Simulation summary

| formula | symmetry | case | functional | remark | result |
|---|---|---|---|---|---|
| monoclinic HfVS₄ | P2/m | free-standing 2D crystal, layer count 1 | PBE | doubtful: it includes the strain energy of another functional's geometry | formation enthalpy -1.2 eV/atom |
| cubic VCoSi | F-43m | point defect Co_V (q = 0), 24-atom cell, μ_i = μ_i(pure element) | PBEsol | - | E_f 2.3 eV |